Formula, Space group, Theory, States at the Fermi level [per eV per atom]
Pt3Zn, I4/mmm, DFT (r2SCAN), 0.69
HfZr4TiSi4, P4/m, DFT (r2SCAN), 0.57
La2NiPtN, P4/mmm, DFT (r2SCAN), 0.64
Sr2MgReO6, I4/m, DFT (r2SCAN), 0.36
Ta2RuAu, I4/mmm, DFT (r2SCAN), 0.68
ScHfGe, P4/nmm, DFT (r2SCAN), 0.55
Sc12Ni6Sn, Im-3, DFT (r2SCAN), 1.07
orthorhombic Mg2Pt3Cu2, Cmmm, DFT (r2SCAN), 0.31
tetragonal TiPd12In3, P4/mmm, DFT (r2SCAN), 0.60
TaMnB2, Pnma, DFT (r2SCAN), 0.36
cubic MgSn3, Pm-3m, DFT (r2SCAN), 0.34
KRh2SbAs, I4mm, DFT (r2SCAN), 0.30
Fe4RuIr5, P4/mmm, DFT (r2SCAN), 0.60
hexagonal CaRh6Si4, P-6m2, DFT (r2SCAN), 0.32
V2P5, Pnma, DFT (r2SCAN), 0.39
Sr8Cu3In4N5, Immm, DFT (r2SCAN), 0.15
rhombohedral BaSrIrGe, R3m, r2SCAN+rVV10, 0.91
Ag4MgF7, C2/m, DFT (r2SCAN), 0.37
orthorhombic Zr6InBi, Amm2, DFT (r2SCAN), 0.68
monoclinic Au7Zn3Ga, C2/m, DFT (r2SCAN), 0.26
orthorhombic Sr2ZnAs, Amm2, r2SCAN+rVV10, 0.31
monoclinic Ti4C3, C2/m, DFT (r2SCAN), 0.37
monoclinic Ta4NbV, C2/m, DFT (r2SCAN), 1.09
orthorhombic HfPd3In2, Cmmm, DFT (r2SCAN), 0.30